DFT results

When Pt on Mg's site in MgO [Fm-3m] (neutral, 2 unpaired electrons) is calculated with hybrid DFT (HSE06), the Pt-O bond length (6 nearest O atoms) is 2.22 Å and the Pt–O stretching force constant for the 6 nearest O neighbors is 6.2 eV/Å².

We ran hybrid DFT (HSE06) on platinum incorporated on the zinc sublattice (Pt(Zn)) in rhombohedral indium gallium zinc oxide (ZnInGaO₄) [#160] (ordered approximant, q = +2 defect with 2 unpaired e⁻) (remark: its small supercell probably lowers the symmetry) and found that its distance between Pt and its nearest O neighbour is 1.99 Å, its radial force constant of the shortest Pt–O pair is 11.5 eV/Å², its platinum–oxygen separation for the 2nd through 4th closest neighboring oxygen atoms is 2.01 Å, its k_stretch(Pt–O) for the 2nd–4th closest O atoms to Pt is 7.6 eV/Å², its separation between platinum and its 5th closest neighboring oxygen atom is 2.04 Å and its spring constant along the line from platinum to the 5th closest oxygen atom is 9.7 eV/Å².